Calculated properties

a single Mo adatom on the Ta(110) surface alloy with 25 at.% Ru in the outermost layer was studied in r²SCAN+rVV10 (remark: a lower site may have been missed; the added element's arrangement is assumed), where its energy change upon incorporation by exchange with a surface atom equals -0.368 eV.

Within r²SCAN+rVV10, Ti/Cu(110) (single adatom) (remark: the adatom is metastable, as it's lower once it enters or rearranges the surface) is found to have an energy change upon incorporation by exchange with a surface atom of -0.234 eV.